Computed values

Y-Zr-Ga compound YZr2Ga9 (space group P4/mmm), neutral C_i, 24-atom supercell, referenced to the pure elements | PET-MAD-S 1.6 (machine-learned potential) | ΔEf 1.80 eV
ordered W0.5Mo0.5Si0.5Ge1.5 (space group Amm2), neutral Si_W, 36-atom supercell, referenced to the pure elements | DFT-HSE06 (remark: doubtful: it includes the strain energy of another functional's geometry) | ΔEf 4.76 eV
Ti6N5 (titanium nitride) (space group C2/m), neutral N_i, 33-site supercell, μ_N at the N-rich limit | DFT-HSE06 (remark: doubtful: it includes the strain energy of another functional's geometry) | ΔEf -2.42 eV
Mn-Co-Ni compound MnCoNi6 (space group C2/m), neutral Co_Mn, 32-atom supercell, referenced to the pure elements | DFT-HSE06 (remark: doubtful: it includes the strain energy of another functional's geometry) | ΔEf 0.20 eV